With DFT-r2SCAN, we obtain for MnCo$_{2}$Pd (P4mm, No. 99) (at a pressure of 9 GPa) a theoretical band gap E$_{g}$ of 0.0 eV.
Calculations on Fe$_{2}$CoSn (F-43m, No. 216) with BEEF-vdW yield a theoretical band gap E$_{g}$ of 0.0 eV.
With DFT-HSE06, we obtain for Co$_{2}$FeAl (Fm-3m, No. 225) (uniaxial ε_[111] = +1.5%, ε$_{⊥}$ = 0) a theoretical band gap E$_{g}$ of 0.0 eV.
Calculations on Ti$_{3}$Mo (Immm, No. 71) with DFT-HSE06 yield a theoretical band gap E$_{g}$ of 0.0 eV.
Calculations on Sc4InN5 (I4/m) with DFT-HSE06 yield a theoretical band gap E$_{g}$ of 2.0 eV.
With DFT-r2SCAN, we obtain for Y$_{2}$AgGa (Amm2, No. 38) a theoretical band gap E$_{g}$ of 0.0 eV.
Calculations on InAl5As3P3 (P3m1) with DFT-HSE06 yield a theoretical band gap E$_{g}$ of 1.3 eV.
With DFT-HSE06, we obtain for Ba$_{2}$H$_{2}$O$_{2}$ClBr (P3m1, No. 156) a theoretical band gap E$_{g}$ of 5.8 eV.